DFT results

When intermetallic MnBe (#221) is calculated with DFT (r2SCAN), the strain at the best match to Si(111) that keeps its symmetry is 0.2 %, the smallest cell that fits Si(111) within 2% is 13 Å², the strain at the best simple match to Si(111) that keeps its symmetry is 0.2 % and the strain at the best simple match to Si(111) is 0.2 %.